Compound  System  Theory  Remark  Intensity-weighted band center in the harmonic approximation [cm-1]  Harmonic frequency of the deuterated isotopologue (D replacing H) [cm-1]
clean Si(111)-2×2 with adatoms  band of the rock of SiH3 bonded to Si (4 modes per cell) at the reacting site after the step Si2H6(g) → SiH3* + SiH3* (at an adatom and the nearest rest atom (bare Si and bare Si)), 1.5 nm² cell  r²SCAN+rVV10  the product may have lower forms  499  385